First-principles data

formula  symmetry  theory  remark  result  measured
CoRhIr4  Pmmn  r²SCAN  -  N(EF) with SOC 0.87 per eV per atom; spin-orbit-corrected cohesive energy E_coh 5.91 eV/atom  -
LaIr2Ge  I41/amd  r²SCAN  -  average La Bader charge 1.65 e; average Ir Bader charge -0.97 e; average Ge Bader charge 0.28 e  -
La2Si2O7  C2/m  r²SCAN  elastically unstable  theoretical density 4.58 g/cm3  La2Si2O7 (type G (pseudo-orthorhombic, P21/n), P21/c): density = 4.61 g/cm³ (powder, 293 K, pycnometer)
FeNiRh4Al2  P4/mmm  r²SCAN  -  Al 3p electron count per atom (filled states) 2.2; Al 3p-band center vs. EF (occupied states) -4.16 eV  -
SrLaPt2As2  P-3m1  r²SCAN  -  λ at the reflectance dip 480 nm; reflectivity at the dip 29 %  -
La4Ge2Bi  I-42d  r²SCAN  -  dNN(La–Ge) 3.05 angstrom; dNN(La–Bi) 3.27 angstrom  -
Rb2KEuF6  P21/c  HSE06  -  calculated band gap 5.31 eV  -
Eu2(SO4)3  R-3c  r²SCAN  -  dNN(S–O) 1.47 angstrom; dNN(Eu–O) 2.29 angstrom  -
Li3TbHo2Se6  C2/m  r²SCAN  -  dNN(Li–Se) 2.82 angstrom; dNN(Ho–Se) 2.84 angstrom; dNN(Tb–Se) 2.86 angstrom  -
Nb2Zn3Al3  Pmmm  r²SCAN  -  reflectivity for light of wavelength 450 nm 46 %; reflectivity for light of wavelength 550 nm 47 %; reflectivity for light of wavelength 633 nm 46 %; reflectivity for light of wavelength 650 nm 45 %  -
Ba2AgAu3Al4  P-4m2  r²SCAN  -  dNN(Ag–Al) 2.66 angstrom; dNN(Au–Al) 2.66 angstrom; dNN(Ba–Al) 3.52 angstrom  -
MnAl6  Cmcm  r²SCAN  -  Mn 3d electron count per atom (filled states) 6.2; Mn 3d-band center vs. EF (occupied states) -1.87 eV; Al 3p electron count per atom (filled states) 2.1; Al 3p-band center vs. EF (occupied states) -4.22 eV  -